First-principles data

formula, space group, system, theory, remark, result
O2 on hydroxylated α-Al2O3(0001) with 15.3 bridging OH per nm², -, "coverage 0.73 per nm², intact", rev-vdW-DF2//r2SCAN+rVV10, not checked against measurements, Ead (negative values indicate attraction to the surface) -0.12 eV
the gas-phase dissociative electron attachment e⁻ + SbHCl2 → SbCl2⁻ + H, -, -, ωB97M-V//ωB97X-D3(BJ), not checked against measurements; a ground state's spin is unsure, thermochemical onset at 0 K 0.69 eV
W-doped polar orthorhombic (Pca2_1) Hf0.5Zr0.5O2 with W on 12.5% of the cation sites and compensating vacancies on 6.25% of the cation sites, -, "stress-free, one quasi-random Zr14Hf12W4O64 cell", GGA-PBEsol, not checked against measurements; the polar phase is strongly distorted, tr(ε∞)/3 5.36
diamond cubic silicon, Fd-3m, "C–Pt complex (C_i–Pt_Si), charge -1, spin 1/2, about Cs symmetry, nucleus: Si with 4 Si at 2.34 to 2.36 Å, 3.24 Å from the atom with the most spin, mean of 2 alike", DD-PBE0 on HSE06 geometries, -, net spin within the atom's Voronoi cell 0.034 electrons
gallium(III) nitride, P6_3mc, "H_i at the I1 fault lying in the (0001) plane, charge +1", r²SCAN, not checked against measurements, "minimum segregation energy over sites in the planar fault, for the side of the polar fault on which the defect has the lower energy, negative if bound to the fault 0.026 eV; minimum segregation energy over sites near the planar fault, for the side of the polar fault on which the defect has the lower energy, negative if bound to the fault -0.021 eV"
AlN(10-10) facet whose top Al atoms each carry one OH and whose top N atoms each carry one H, -, "etch step *Al + *OH + HF(g) → *Al-F + H2O(g) (HF turning OH into H2O), 0.93 nm² cell", RPBE//r2SCAN+rVV10, "not checked against measurements; the surface is metastable, as it has a lower form", "E_ads = E(surface + reactant) − E(surface) − E(reactant) -0.41 eV; ΔE_rxn with reactants and products at infinite separation -0.51 eV; rxn energy (sep. reactants → sep. products, best site found) -0.51 eV; reaction energy before product desorption (relative to isolated reactants) -0.20 eV; energy required to desorb the volatile reaction product -0.30 eV"
zinc-blende indium(III) phosphide, F-43m, "substitutional Ga on the P site, charge -2, atom: P with 4 In at 2.53 to 2.60 Å, 4.2 Å from the defect", r²SCAN, -, QTAIM atomic charge of P in the ground state -0.84 e; shift in the QTAIM atomic charge of P from its value in the defect-free crystal 0.00 e
CaC2-type lanthanum dicarbide, -, -, PBEsol + Boltzmann transport with electron-phonon scattering, the same calculation in r2SCAN missed its lab check, "ρa(295 K), phonon-limited 17.6 uOhm cm; c-axis phonon-limited resistivity at 295 K 10.8 uOhm cm; phonon-limited ρ (295 K, from direction-averaged σ) 14.5 uOhm cm; phonon-limited electron mean free path at 295 K, calculated as ρλ divided by the phonon-limited resistivity 8.29 nm"